DFT results

Lu2S3 (lutetium sulfide) (R-3m) by r2SCAN+D4 => bulk elastic modulus 33 GPa
AcTe (Fm-3m) by r2SCAN+rVV10 => average volume per atom 37 Å³ per atom